First-principles data

reaction Al(C2H5)(Cp)* → Al(C2H5)* + (Cp)* on Al-terminated θ-CuAl2(001) / r²SCAN+rVV10//rev-vdW-DF2 (remark: the same calculation in rev-vdW-DF2 missed its lab check; a bond is so stretched that an adsorbate may be little more than its pieces; the saddle has no imaginary mode on a rigid slab) / activation barrier relative to the adsorbed reactant 0.04 eV
fluorinated (-111) facet of m-HfO2 (θ_F = 18.3 nm⁻²), surface Hf atom (bonded to 4 F and 4 O; 2.2 Å below the adsorbate-free surface's top heavy atom) beside reacted AlMe3 (split into CH3Al (on F) and C2H6 (with no bond to the surface)), at a coverage of 0.76/nm² / HSE06 ΔSCF on r²SCAN+rVV10 geometries (remark: its lab check passed, but had no case like this; the surface is metastable, as it has a lower form; its calibration, in a metal, may not carry over; other products may be lower; less sure, as electrons probably drifted into a level that the hole pulls down; less sure for a transition metal in a compound) / hafnium 4f7/2 ionisation energy referred to the adsorbate-free surface's vacuum level after calibration against a single measured line 24.86 eV
tetragonal P42/nmc phase of Hf0.5Zr0.5O2 with Sn on 6.25% of the cation sublattice and charge-uncompensated vacancies on 1.56% of the O sublattice, zero pressure, one Hf15Zr15Sn2O63 SQS / r²SCAN+rVV10 / average QTAIM atomic charge of Sn 2.02 e / average QTAIM atomic charge of Hf 2.73 e / average QTAIM atomic charge of Zr 2.69 e / average QTAIM atomic charge of O -1.36 e
aqueous reaction with reactants H2O and GeH2(OH)(GeH3) and products H2 and GeH(OH)2(GeH3), solutes in molecular (undissociated) form, 1 M in pure water, implicit solvation only / ωB97M-V/C-PCM//B3LYP-D4 (remark: checked against only a few measurements) / ΔG of reaction (25 °C) -23.1 kJ mol⁻¹
reduced-density amorphous InGaZnO4 (ρ = 5.24 g cm⁻³), Ga atom (bonded to 4 O at 1.82 to 1.89 Å), quenched sample no. 5, free of defects / r²SCAN (remark: such values missed their lab check; a learned potential made the glass) / ⁷¹Ga quadrupole coupling C_Q (eQV_zz/h) 10.8 MHz / asymmetry parameter of the nuclear quadrupole interaction 0.35
aqueous oxidation of the Si-Si bond of SiH2(OH)-SiH2BH3⁻ (a cluster model of boron-doped silicon) by peracetic acid, 3 additional explicit water molecules, 1 M etchant, stepwise oxidation / ωB97M-V/SMD//B3LYP-D4 (remark: this method missed its lab check) / Gibbs free energy barrier at 25 °C (largest rise from the reactants or any preceding minimum) 96.5 kJ mol⁻¹ / log10 k (Eyring, per bond, k in s⁻¹, 25 °C, 1 M etchant) -4.1 / dilute-limit log k at 25 °C (k = second-order Eyring rate constant per bond in M⁻¹ s⁻¹) -4.1
bare Cu(111), (diethylamino)trimethylsilane adsorbed, 0.88 nm² cell / RPBE//r²SCAN+rVV10 (remark: not checked against measurements) / adsorption energy of the intact molecule, negative when bound 0.76 eV
an isolated pair of neutral Cd and Os atoms, lowest electronic state found, head-on collision, by centre-of-mass energy / scalar-relativistic PBE0 (remark: not checked against measurements; lacks spin-orbit coupling, which matters here) / apsis of the collision at 1 eV 2.186 Å / apsis of the collision at 3 eV 2.031 Å / apsis of the collision at 10 eV 1.786 Å / apsis of the collision at 30 eV 1.524 Å / apsis of the collision at 100 eV 1.230 Å
surface-bound AlCl3 on aluminum-terminated Al3Ti(110) / RPBE//rev-vdW-DF2 (remark: the same calculation in rev-vdW-DF2 missed its lab check) / E_ads (negative if bound) -1.22 eV / formation energy relative to Al(s), HCl(g) and H2(g) -4.11 eV
substitutional W at the In site with added H near the interface between amorphous Al2O3 and bixbyite In2O3(001), 6.6 Å deep in bixbyite-phase In2O3, relative to interface 1 / r²SCAN (remark: one site in one model; the passivant doesn't stay bonded at the defect; an unsure charge correction; not checked against measurements) / binding energy relative to an isolated H atom (positive when bound) with the Fermi level at the valence band maximum of bixbyite In2O3 4.03 eV / binding energy with respect to free atomic hydrogen for a mid-gap Fermi level in bixbyite-type In2O3 (positive means favourable) 3.20 eV / E_b vs. free H atom (E_F = E_c of bixbyite In2O3, > 0 if bound) 2.37 eV
hydroxylated β-Ga2O3(010) surface (initially 5.8 terminal OH nm⁻² and 5.8 bridging OH nm⁻²) at an adsorbed HCl coverage of 0.7 nm⁻², simulation cell with a 1.37 nm² cross-section parallel to the surface / r²SCAN+rVV10 (remark: from a provisional projection) / arithmetic mean of the Cl-Ga ICOHP over added Cl atoms bonded to 1 Ga -5.86 eV / avg. Cl-Ga bond order from ICOBI, added Cl on 1 Ga 0.71
clean InAs(111)B-2×2, reaction H2S(g) → SH* + H* (dissociative adsorption) at two atoms of one trimer (bare As and bare As), 1.92 nm² cell / ωB97M-V//r²SCAN+rVV10 (remark: not checked against measurements; other bonds change too) / energy change on going from the separated reactants to the product 1.17 eV
wurtzite GaN in P63mc, interstitial Mo, net spin 2 μB at charge +4 and 3 μB at charge +3, in a metastable form at charge +4 / HISS + one-dimensional multiphonon theory with HSE06 coupling (remark: an unsure charge correction; the carrier changes its orbital on the way; from an extrapolated curve; the repulsion is overstated; such values missed their lab check badly, and real capture can be far faster) / direct non-radiative multiphonon capture cross-section for holes at room temperature, defect initially in charge state +3 2.5e-22 cm²
a-Si3N4 with an areal density of 4.3 per nm² for NH2 and 4.3 per nm² for NH, reaction [C5H9O2]* + HfCl4 → Cl* + [C5H9O2]HfCl3 at a full inhibitor layer of pivalic acid (bound by tBuCOOH + NH2* → C5H9O2* + NH3; 3.4 per nm²), surface cell area 1.16 nm², p = 10 Pa / transition-state theory on rev-vdW-DF2//r²SCAN+rVV10 (remark: not checked against measurements; from a constrained structure, not a true saddle; its edge-sharing tetrahedra may be unusually reactive; one patch of a glass that a learned potential made; the final products' energy is unknown; the slab has a lower form; with estimated vibrations) / log10(net TOF / s⁻¹) at 150 °C, without competing reactions -43.3 / log10(net TOF / s⁻¹) at 250 °C, without competing reactions -35.4 / log10(net TOF / s⁻¹) at 350 °C, without competing reactions -30.0
zinc-blende InP in F-43m, Li_{In} defect, spin magnetic moments of 0 and 1 μB in charge states 0 and -1, respectively / DD-r²SCAN (remark: the carrier changes its orbital on the way; one vibration describes it poorly; one charge would lose its carrier to a band; from an extrapolated curve; such barriers missed their lab check, and real ones can be far lower) / classical barrier to electron trapping by the defect in charge state 0, from configuration-coordinate curves 0.21 eV / Marcus barrier for electron capture in charge state 0 0.00 eV / hole capture barrier E_b (classical, CCD, initial charge state q = -1) 0.74 eV / Marcus barrier height for hole trapping at the defect with charge -1 0.44 eV
vacuum-separated Hf0.5Zr0.5O2 (110) slab containing 8 cation planes and constructed from the non-centrosymmetric orthorhombic structure (space group Pca2_1), pristine surfaces, applied biaxial strain +1.5%, c-axis polarization, Hf and Zr occupying alternate cation planes / r²SCAN+rVV10 (remark: not checked against measurements) / bulk in-plane stress parallel to the 5.14 Å cell axis at the film's strain (negative if compressive) 6.43 GPa / transverse in-plane stress in an equally strained bulk crystal (⊥ to the cell's 5.14 Å side, tension taken as positive) 6.24 GPa / unsigned in-plane shear stress of the strain-matched bulk in the direction of the 5.14 Å cell edge 0.02 GPa / tensile (+) or compressive (−) surface stress along the cell's 5.14 Å axis -2.52 N/m / surface stress τ transverse to the 5.14 Å unit-cell edge (τ > 0 tensile) 0.73 N/m / absolute value of the shear surface stress τ_xy with x parallel to the 5.14 Å lattice vector 0.01 N/m
ZrO2 in the tetragonal P42/nmc phase with 25% tin substitution on the cation sublattice, zero pressure, one Zr24Sn8O64 SQS / DFT-LDA (remark: not checked against measurements) / orientationally averaged ε_∞ 5.38
Ru(0001), with a quarter layer of O in hcp hollows (2×2), Br atom (bonded to 3 Ru of the surface; one of 2 alike) of reacted SiBr4 (split into Br2Si (on O and Ru) and 2 × Br (on Ru)), coverage 0.99 per nm² / RPBE ΔSCF on r²SCAN+rVV10 geometries (remark: not checked against measurements; other products may be lower) / ΔBE(Br 3d5/2) vs. Br bonded to Si in SiBr4(g) (adsorbate-free surface work function Φ added) -2.38 eV
pristine (110) facet of Ta, ordered monolayer of the thiol C10H5F17S (R-SH → RS* + ½ H2, R = 1H,1H,2H,2H-perfluorodecyl), grafting density 3.26 molecules/nm², 1 per simulation cell / rev-vdW-DF2 / tail gauche bond count 0 per cell / avg. no. of bonds to substrate 4 per molecule / average distance from the adsorbate's S to the surface Ta atoms it is bonded to 2.59 Å
FeSi-type RuSi in P213, P on Si's site, with the pure elements as reservoirs / rev-vdW-DF2 with HSE06 band edges (remark: an unsure finite-size correction; not checked against measurements) / midgap formation energy 0.40 eV / q minimizing the formation energy E_f(q) at E_F = E_g/2 above the VBM 1 e
F_O in amorphous In-Ga-Zn-O (In:Ga:Zn = 5:1:6), at an O site with original Zn–O bonds of 2.02 and 2.03 Å and In–O bonds of 2.17 and 2.19 Å / HSE06 (relaxed in HSE06) (remark: a learned potential made the glass; not checked against measurements; one site in one model) / (1-/1+) thermodynamic transition level below the conduction band edge -0.62 eV
gas-phase dissociative ionization e⁻ + AlMe(vinyl) → AlMe⁺ + C2H3 + 2 e⁻ / B2GP-PLYP-D3(BJ)//ωB97X-D3(BJ) (remark: not checked against measurements) / 0 K thermochemical threshold energy 9.96 eV
Cu atom dissolved interstitially in amorphous WN, largest interstitial voids as initial sites, relaxed, arithmetic mean over sites / PBEsol on r²SCAN geometries (remark: the same calculation in r2SCAN missed its lab check; a learned potential made the glass; other atoms move most in some hops; single hops understate the barrier to diffusion) / minimum migration energy for one hop 0.98 eV / insertion energy at the transition state of the easiest hop, with respect to bulk Cu 1.63 eV
Al atom dissolved interstitially in amorphous Ru46W28N26, largest interstitial voids as initial sites, relaxed, arithmetic mean over sites / r²SCAN (remark: not checked against measurements; a learned potential made the glass; the glass settled further at some sites) / formation energy with μ_Al = E(bulk Al) -0.68 eV
the aqueous cleavage of the Si-O bond of SiF3-OSiH3 (a cluster model of SiO2) by water (helped by NH3), 3 further explicit waters, etchant at 1 mol/L, associative path / ωB97M-V/SMD//B3LYP-D4 (remark: this method missed its lab check) / electronic complexation energy (reactant complex minus separated reactants) -30.5 kJ mol⁻¹ / electronic energy of formation of the first intermediate (adduct) from the isolated reactants -51.7 kJ mol⁻¹ / second-step (2 H transfers) transition-state electronic energy relative to the reactants at infinite separation -49.5 kJ mol⁻¹ / ΔE_el(separated reactants → adduct IM2) -115.6 kJ mol⁻¹ / electronic energy at the third saddle point (forming Si···O bond) with the separated reactants taken as zero -85.4 kJ mol⁻¹ / electronic energy change from the isolated reactants to intermediate 3 (adduct) -98.5 kJ mol⁻¹
non-crystalline In-Ga oxide of metal composition In:Ga = 1:2, O atom (neighbours Ga at 1.86 Å (which has 3 O), Ga at 1.89 Å (4 O), Ga at 2.00 Å (4 O); 2.86 Å from the defect) at an O vacancy (charge +1; the missing O was bonded to 1 In and 2 Ga; nearest metals Ga at 1.5 Å, Ga at 2.1 Å, In at 2.2 Å, Ga at 3.4 Å and Ga at 3.4 Å) / r²SCAN (remark: a learned potential made the glass; this form is never the stable one in HSE06) / local s spin magnetization inside the PAW sphere 0.004 electrons / p-orbital spin population in the atom's PAW sphere 0.077 electrons
interstitial hydrogen close to the interface of m-HfO2(001) with amorphous SiO2, depth of 0.9 Å in amorphous SiO2 from interface 1, 1 O neighbor(s) in charge state +1, 1 Si neighbor(s) in charge state -1 / r²SCAN (remark: one site in one model; the same calculation in HSE06 missed its lab check) / defect level (+1/-1) measured from the valence band edge of monoclinic HfO2 3.48 eV
Zn substituting for Ga in free-standing monolayer GaSe / r²SCAN+rVV10 (remark: not checked against measurements) / formation energy when neutral (from hcp Zn and solid Ga) 0.94 eV
non-crystalline Ga-Zn oxide of metal composition Ga:Zn = 1:5, O atom (neighbours Ga at 1.91 Å (which has 4 O), Zn at 2.02 Å (3 O), Zn at 2.04 Å (4 O), Zn at 2.10 Å (4 O); 3.43 Å from the defect) at an O vacancy (charge +1; the missing O was bonded to 1 Ga and 2 Zn; nearest metals Zn at 1.7 Å, Zn at 1.8 Å, Ga at 2.5 Å, Zn at 2.7 Å and Zn at 2.8 Å) / LAK on r²SCAN geometries (remark: not checked against measurements; a learned potential made the glass; this form is never the stable one in HSE06) / one-third of the trace of the ¹⁷O hyperfine tensor -45.8 MHz / ¹⁷O hyperfine tensor eigenvalue closest to zero -37.4 MHz / intermediate-magnitude ¹⁷O A-tensor principal component -37.7 MHz / ¹⁷O hyperfine tensor eigenvalue of greatest magnitude -62.4 MHz
water attack facilitated by H2SO4(aq) on the SiN_x model cluster Si(NH2)2(OH)-NHSiH3 with rupture of the Si–N bond, 3 additional explicit water molecules, 1 M preassociated etchant, alternative associative pathway, not the lowest path found / ωB97M-V/SMD//B3LYP-D4 (remark: this method missed its lab check; ωB97M-V's Si-N barriers are far below those from measured etch rates) / Gibbs free energy barrier at 25 °C (largest rise from the reactants or any preceding minimum) 45.4 kJ mol⁻¹
cubic GaAs / r²SCAN / highest bulk phonon frequency in the 216-atom supercell without LO–TO splitting 285 cm⁻¹
splitting of CH3C(C)(CH2)NH2* into co-products CH3C(C)NH2* and CH2* on the (0001) face of cobalt / rev-vdW-DF2 (remark: not checked against measurements) / ΔE_r (each adsorbed species calculated separately) -0.16 eV